Calculated properties

DFT-HSE06 predicts that a C substitutional on O in tetragonal BaTiO3 (on the 2c site with 2 Ti neighbours at a mean 1.99 Å) (remark: the perfect host is probably unstable at 0 K) has a distance from the C atom to its nearest neighbour, O (charge +6) of 1.28 Å and a displacement of the C atom from the lattice site (charge +6) of 2.52 Å.